Computed values

[HSE06 on r2SCAN geometries] low-density a-InGaZnO4 (ρ = 4.75 g/cm³), Zn atom (neighbours O at 1.89, 1.91, 1.96 and 2.16 Å; nearest metal In at 3.10 Å; 4.48 Å from the defect) at interstitial H (charge 0; as H on metal; nearest metals Zn at 1.7 Å, In at 2.6 Å, In at 2.8 Å, In at 3.0 Å and Ga at 3.2 Å) (remark: a learned potential made the glass; the structure isn't a minimum in HSE06; this form is never the stable one in HSE06): s-orbital spin population in the atom's PAW sphere = 0.000 electrons, p-orbital spin population in the atom's PAW sphere = 0.003 electrons, spin-up minus spin-down d occupation in the atom's PAW sphere = 0.003 electrons